Computed values

## As-substituted 2H-MoS₂ (P63/mmc, 1.56% of S replaced, N_As = 5.8×10²⁰ cm⁻³), bulk layered crystal, periodic array of neutral dopants, at the undoped r2SCAN+rVV10 lattice, no spin-orbit coupling
r2SCAN on r2SCAN+rVV10 geometries results
remark: the same calculation in HSE06 missed its lab check
calculated doping-induced band gap change between the host-like band edges: -0.042 eV

## InAlP₂:Zn (P-4m2, [Zn] = 3.4×10²⁰ cm⁻³, 3.12% of Al sites), ordered alloy, periodic array of neutral dopants, at the undoped r2SCAN lattice, no spin-orbit coupling
r2SCAN results
remark: the same calculation in HSE06 missed its lab check
calculated doping-induced band gap change between the host-like band edges: -0.024 eV

## 2H-MoS2 (P63/mmc) with Se on 1% of the S sites (3.7×10²⁰ cm⁻³), bulk layered crystal, periodic array of neutral dopants, at the undoped r2SCAN+rVV10 lattice, no spin-orbit coupling
r2SCAN on r2SCAN+rVV10 geometries results
remark: the same calculation in HSE06 missed its lab check
calculated doping-induced band gap change between the host-like band edges: -0.004 eV

## Re-substituted InGaZnO₄ (R3m, 11.1% of the Ga sublattice, 1.4×10²¹ cm⁻³), crystal with Ga and Zn in separate layers, periodic array of neutral dopants, at the undoped r2SCAN lattice, site symmetry m, no spin-orbit coupling
HSE06 on r2SCAN geometries results
remark: not checked against measurements; another form is close in energy, and other methods may prefer it; other states lie between the host-like edges
calculated doping-induced band gap change between the host-like band edges: 0.183 eV
calculated gap between occupied and unoccupied bands of the doped supercell at the sampled k-points: 1.227 eV

## InAlP₂, P-4m2 phase, with 3.12% of P replaced by C (6.8 × 10^20 cm^-3), ordered alloy, periodic array of neutral dopants, at the undoped r2SCAN lattice, no spin-orbit coupling
TASK on r2SCAN geometries results
remark: the same calculation in HSE06 missed its lab check; the band edge that is followed isn't the host's outermost in this method
calculated doping-induced band gap change between the host-like band edges: -0.013 eV

## InSb (F-43m) with Zn on 1.56% of the In sites (2.3×10²⁰ cm⁻³), periodic array of neutral dopants, at the undoped r2SCAN+rVV10 lattice, no spin-orbit coupling
TASK on r2SCAN geometries results
remark: the same calculation in HSE06 missed its lab check
calculated doping-induced band gap change between the host-like band edges: -0.001 eV

## GaAlAs₂:Cd (P-4m2, [Cd] = 6.8×10²⁰ cm⁻³, 6.25% of Al sites), ordered alloy, periodic array of neutral dopants, at the undoped r2SCAN lattice, no spin-orbit coupling
HSE06 on r2SCAN geometries results
remark: this method missed its lab check
calculated doping-induced band gap change between the host-like band edges: -0.108 eV

## silicon-doped cubic SrTiO₃ (space group Pm-3m), 12.5% Ti-site substitution, 2.1×10²¹ cm⁻³, periodic array of neutral dopants, at the undoped r2SCAN lattice, no spin-orbit coupling
HSE06 on r2SCAN geometries results
remark: this method missed its lab check
calculated doping-induced band gap change between the host-like band edges: -0.066 eV

## BP (space group F-43m) doped with 6.7×10²⁰ cm⁻³ C occupying 1.56% of the P sublattice, periodic array of neutral dopants, at the undoped r2SCAN lattice, no spin-orbit coupling
TASK on r2SCAN geometries results
remark: the same calculation in HSE06 missed its lab check
calculated doping-induced band gap change between the host-like band edges: -0.014 eV

## Ti-doped rutile GeO₂ (P42/mnm) with 2.08% of the Ge sites substituted (7.5×10²⁰ cm⁻³), periodic array of neutral dopants, at the undoped r2SCAN lattice, no spin-orbit coupling
LAK on r2SCAN geometries results
remark: the same calculation in HSE06 missed its lab check; other states lie between the host-like edges
calculated doping-induced band gap change between the host-like band edges: 0.101 eV

## F-43m phase of BP with Ge-for-B substitution at 3.12% of the B positions (doping level 1.3×10²¹ cm⁻³), periodic array of neutral dopants, at the undoped r2SCAN lattice, no spin-orbit coupling
HSE06 on r2SCAN geometries results
remark: this method missed its lab check
calculated doping-induced band gap change between the host-like band edges: -0.122 eV

## H-doped cubic SrTiO₃ (Pm-3m) with 1.23% of the O sites substituted (6.2×10²⁰ cm⁻³), periodic array of neutral dopants, at the undoped r2SCAN lattice, no spin-orbit coupling
LAK on r2SCAN geometries results
remark: the same calculation in HSE06 missed its lab check
calculated doping-induced band gap change between the host-like band edges: 0.093 eV

## AlP (space group F-43m) doped with 3.8×10²⁰ cm⁻³ C occupying 1.56% of the Al sublattice, periodic array of neutral dopants, at the undoped r2SCAN lattice, no spin-orbit coupling
LAK on r2SCAN geometries results
remark: not checked against measurements; other states lie between the host-like edges
calculated doping-induced band gap change between the host-like band edges: -0.024 eV

## GaAs (F-43m) with Y on 3.12% of the Ga sites (6.9×10²⁰ cm⁻³), periodic array of neutral dopants, at the undoped r2SCAN lattice, no spin-orbit coupling
r2SCAN results
remark: the same calculation in HSE06 missed its lab check
calculated doping-induced band gap change between the host-like band edges: 0.084 eV

## AlAs (F-43m) with Si on 6.25% of the Al sites (1.4×10²¹ cm⁻³), periodic array of neutral dopants, at the undoped r2SCAN lattice, no spin-orbit coupling
r2SCAN results
remark: the same calculation in HSE06 missed its lab check
calculated doping-induced band gap change between the host-like band edges: -0.034 eV

## Cl_O-doped α-Ga₂O₃ (R-3c) at 2.08% O-site occupancy (1.3×10^21 cm^-3), periodic array of neutral dopants, at the undoped r2SCAN lattice, no spin-orbit coupling
TASK on r2SCAN geometries results
remark: the same calculation in HSE06 missed its lab check
calculated doping-induced band gap change between the host-like band edges: 0.003 eV